Computed values

With HSE06 hybrid DFT, we obtain for neutral Ba(Ag) (site 2 of 3) in Ba2Ag4Sn3Bi (space group #115) (30-atom supercell, referenced to the pure elements) (remark: doubtful: it includes the strain energy of another functional's geometry) an E_f of 1.11 eV.

Calculations on neutral V(O) in anatase titania (space group #141) (in the oxygen-rich limit, using a cell of 30 atoms) with WC (remark: doubtful: it includes the strain energy of another functional's geometry) yield an E_f of 5.40 eV.

Calculations on neutral V(Ge) (site 2 of 3) in ZrFe6Ge6 (space group #191) (39-atom supercell, referenced to the pure elements) with DFT (PBEsol) (remark: not the ground state) yield an E_f of 2.02 eV.

With r2SCAN meta-GGA, we obtain for neutral V(Si) in Hf3C2Si (space group #194) (36-atom supercell, referenced to the pure elements) an E_f of 2.07 eV.

With r2SCAN meta-GGA, we obtain for neutral V(Sb) in ordered ScAs0.5Sb0.5 (space group #194) (32-atom supercell, referenced to the pure elements) an E_f of 3.09 eV.

Calculations on neutral V(S) (site 2 of 7) in NbMo3S7Se (space group #8) (24-atom supercell, referenced to the pure elements) with r2SCAN meta-GGA (remark: doubtful: it includes the strain energy of another functional's geometry) yield an E_f of 3.15 eV.

With AM05, we obtain for neutral V(Cl) in RbCdInCl6 (space group #149) (27-atom supercell, referenced to the pure elements) (remark: doubtful: it includes the strain energy of another functional's geometry) an E_f of 2.68 eV.

Calculations on neutral V(Cu) in MgYNiCu (space group #216) (32-atom supercell, referenced to the pure elements) with PET-OMat-S (machine-learned potential) yield an E_f of 0.22 eV.

Calculations on neutral V(C) (site 3 of 4) in ZrSi2C3 (space group #25) (48-atom supercell, referenced to the pure elements) with rMS-RPBEl (remark: doubtful: it includes the strain energy of another functional's geometry) yield an E_f of -0.18 eV.

With MS2, we obtain for neutral V(Sc) (15-fold site) in Sc5Si3 (space group #193) (in the silicon-rich limit, using a cell of 32 atoms) (remark: doubtful: it includes the strain energy of another functional's geometry) an E_f of 2.46 eV.

With DFT-LDA, we obtain for a neutral S vacancy (site 1 of 2) in Zn6S3Se2Te (space group C222) (24-atom cell, from the pure elements) (remark: doubtful: it includes the strain energy of another functional's geometry) an E_f of 4.15 eV.

Calculations on a neutral Ge vacancy (site 1 of 2) in Si4CGe3 (space group Pmm2) (32-atom cell, from the pure elements) with r2SCAN+rVV10 yield an E_f of 2.29 eV.

With MACE-MPA-0 (machine-learned potential), we obtain for a neutral Rh-on-Li antisite in LiScRhSb (space group F-43m) (64-atom cell, from the pure elements) an E_f of 0.74 eV.

With r2SCAN meta-GGA, we obtain for neutral V(Ga) in a sheet of RhGaSe3 (20-atom supercell, referenced to the pure elements) an E_f of 3.02 eV.

With DFT-LDA, we obtain for neutral Re(W) in W2MoReS8 (space group #44) (24-atom supercell, referenced to the pure elements) (remark: doubtful: it includes the strain energy of another functional's geometry) an E_f of 1.70 eV.

Calculations on neutral Zn(i) in ordered Cd0.375Zn0.625S0.5Se0.5 (space group #156) (48-atom supercell, referenced to the pure elements) with r2SCAN meta-GGA yield an E_f of 2.00 eV.

With AM05, we obtain for neutral V(Te) (site 2 of 2) in Sr4Te3 (space group #166) (in the strontium-rich limit, using a cell of 28 atoms) (remark: doubtful: it includes the strain energy of another functional's geometry) an E_f of 0.60 eV.

Calculations on neutral B(i) in Ta3Ru4Cu (space group #47) (32-atom supercell, referenced to the pure elements) with BEEF-vdW (remark: doubtful: it includes the strain energy of another functional's geometry) yield an E_f of 0.91 eV.

With TPSS, we obtain for a neutral Te interstitial in BaTe (space group Pm-3m) (32-atom cell, Ba-rich) (remark: doubtful: it includes the strain energy of another functional's geometry) an E_f of 4.39 eV.

With SCAN+rVV10, we obtain for neutral Se(Ni) (10-fold site) in a sheet of Ni5AlSe2 (32-atom supercell, referenced to the pure elements) (remark: doubtful: it includes the strain energy of another functional's geometry) an E_f of 1.79 eV.

Calculations on neutral Hf(Ti) (site 1 of 4) in HfZrTi4N6 (space group #156) (48-atom supercell, referenced to the pure elements) with r2SCAN+SOC (remark: doubtful: it includes the strain energy of another functional's geometry) yield an E_f of 0.09 eV.

With SG4, we obtain for neutral V(As) (next to 2 Ga and 2 In) in ordered In0.125Ga0.875As0.25Sb0.75 (space group #1) (32-atom supercell, referenced to the pure elements) (remark: doubtful: it includes the strain energy of another functional's geometry) an E_f of 2.12 eV.

Calculations on a neutral Ca interstitial in CaLa3Te4 (space group Cmmm) (32-atom cell, from the pure elements) with HSE06 hybrid DFT (remark: doubtful: it includes the strain energy of another functional's geometry) yield an E_f of 2.96 eV.

Calculations on a neutral Zr-on-Pd antisite (site 5 of 5) in ZrPd14Au (space group P4/mmm) (32-atom cell, from the pure elements) with MACE-MPA-0 (machine-learned potential) yield an E_f of -2.92 eV.

Calculations on neutral Kr(i) in Ba3Ga2 (space group #127) (in the barium-rich limit, using a cell of 30 atoms) with DFT (PBEsol) yield an E_f of 1.35 eV.

With DFT (PBEsol), we obtain for neutral V(Rh) in cubic Laves phase YbRh2 (in the ytterbium-rich limit, using a cell of 24 atoms) (remark: doubtful) an E_f of 1.11 eV.

Calculations on neutral Al(Mg) in MgRh2Al (space group #123) (32-atom supercell, referenced to the pure elements) with PET-OMAD-S (machine-learned potential) yield an E_f of -1.42 eV.

With optPBE-vdW, we obtain for a neutral H interstitial in Ti10CuSb5 (space group C2) (32-atom cell, from the pure elements) (remark: doubtful: it includes the strain energy of another functional's geometry) an E_f of -0.25 eV.

With DFT (PBEsol), we obtain for neutral V(Ge) (site 13 of 13) in ordered Sn0.5Ge6.5C (space group #8) (48-atom supercell, referenced to the pure elements) (remark: doubtful: a label or description may not fit the structure that was computed) an E_f of 0.13 eV.

With HSE06 hybrid DFT, we obtain for neutral V(O) (site 2 of 2) in CaTi4O8 (space group #166) (26-atom supercell, referenced to the pure elements) (remark: doubtful: it includes the strain energy of another functional's geometry) an E_f of 5.75 eV.

Calculations on a neutral Ga-on-Ag antisite in AgGa6Sn (space group P4/mmm) (32-atom cell, from the pure elements) with PET-MAD-S 1.6 (machine-learned potential) (remark: doubtful: it relaxed to a cell whose proportions differ from the given one's by over 8%) yield an E_f of 0.22 eV.

Calculations on neutral Mg(Zn) (site 4 of 5) in MgZn5SSe5 (space group #6) (24-atom supercell, referenced to the pure elements) with r2SCAN meta-GGA yield an E_f of -1.16 eV.